Calculated properties

Task: estimate the PBEsol result for a cluster of 2 molybdenum atoms on the (0001) face of α-Al2O3 fluorinated with 15.3 bridging fluorine atoms per square nanometer (no chemical reaction with the support) (remark: the same calculation in r2SCAN+rVV10 missed its lab check).
Answer: energy of the heaped or upright form less the flat-lying form 0.00 eV

Q: What does rev-vdW-DF2 give for a 6-atom Cu cluster on monolayer h-BN (unreacted with the surface) (remark: the same calculation in r2SCAN+rVV10 missed its lab check; the flat form isn't level)?
A: The energy of the heaped or upright form less the flat-lying form is -0.12 eV.